HZO in I41/a
functional: MACE-MPA-0 (machine-learned potential)
E − E(P-4m2): -0.73 meV/atom

ZnMgO2 in P4/mmm, +2% uniaxial strain along [100]
functional: LDA
cell volume per atom: 9.3 Å^3/atom

BaSrZr2S6 in P-6m2
functional: revPBE
remark: doubtful: it includes the strain energy of another functional's geometry
ΔH_f: -1.64 eV atom⁻¹

AgAl4 in I4/mmm
functional: GGA-PBEsol
density ρ: 4.421 g cm⁻³
mean nearest-neighbour (NN) spacing: 2.815 angstrom
a-axis lattice constant: 2.871 angstrom
c lattice constant: 19.67 angstrom
average of the 12 shortest interatomic distances from the Ag site: 2.830 angstrom

CuInNi in I4mm, at 3 GPa
functional: PET-OMAD-S (machine-learned potential)
cell volume per atom: 13.6 Å^3/atom

wurtzite zinc sulfide, started as wurtzite
functional: rVV10
remark: doubtful: it includes the strain energy of another functional's geometry
ΔH_f: -0.92 eV atom⁻¹
measured: ZnS (phase not stated): formation enthalpy = -206 kJ/mol, or -1.068 eV/atom (298 K)

Zr2LaNaO6 in Imm2
functional: r²SCAN
cell volume per atom: 13.5 Å^3/atom

Sr3Zr2NbO9 in P-3m1, +2.25% uniaxial strain along [11-20]
functional: PET-OMat-S (machine-learned potential)
elastic strain energy: 3.713 meV/atom
uniaxial stress σ (positive in tension): 3.979 GPa